Formula, Symmetry, Theory, DOS within ~0.2 eV of EF [states/eV per atom]
Mg3Sc3Rh2, P-62m, MS-PBEl, 0.645